Calculated properties

WIrO₄ (Cmmm) was studied in DFT (PBE), where its density of states within about 0.4 eV of the Fermi level equals 0.301 states/eV per atom.
the SbSe₃ (100) surface (P4/mmm) (5.8 Å thick) was studied in r2SCAN meta-GGA, where its work function equals 5.59 eV.
Within HSE06 hybrid DFT, the (010) surface of Li2TaSbN4 (C2/m) (4.6 Å film) (remark: doubtful: the step to a band edge, which was taken from another method's bands, may not hold here) is found to have a work function of 4.80 eV.
Within HSE06@PBE, the (010) surface of Si3Ge (Imm2) (6.4 Å film, hydrogen-capped) is found to have an ionization potential of 5.03 eV.
A (0001) film of VSi2 (about 10 Å thick) was studied in DFT-LDA, where its density of states within about 0.2 eV of the Fermi level equals 0.823 states/eV per atom, its spin polarisation near the Fermi level equals -3.74 % and its largest spin moment on one atom equals 0.543 μB.
Within r2SCAN+rVV10, a sheet of Bi4Sb2STe8 (C2/m) (1 layer) is found to have a computed band gap of 0.94 eV.
Pd on the Ag site in B11 ZrAg (P4/nmm) (1 in every 16 substituted) was studied in DFT (PBEsol), where its substitution energy equals -1.02 eV.
Ga on the Si site (next to 1 Hf, 2 Si, 4 Ti and 2 Zr) in ordered Hf₀.₂₅Zr₀.₂₅Ti₀.₅Si (P1̄) (1 in every 16 substituted) was studied in DFT (PBEsol), where its density of states within about 0.4 eV of the Fermi level equals 0.371 states/eV per atom.
Within r2SCAN meta-GGA, the NiAs-type chromium monotelluride (112̄0) surface (4.0 Å thick) is found to have a work function of 4.33 eV.
Within PET-OMat-S+D3(BJ) (machine-learned potential), the WMo₂Si₆ (001) surface (C222) (6.6 Å thick) is found to have a surface energy of 2.52 J/m².
the molybdenum (110) surface (8.9 Å thick) was studied in DFT (PBE), where its surface energy equals 2.86 J/m². Experiment gives Mo (Im-3m) a mean surface energy of 1.96 J/m² (solid-vapor, at the melting point).
Within DFT (PBE), a neutral N vacancy (site 1 of 6) in In2Ga3AlN6 (P3m1) (36-atom cell) is found to have a mean outward shift of the defect site's first shell of neighbours of -0.067 Å and a largest shift of a host atom of 0.192 Å.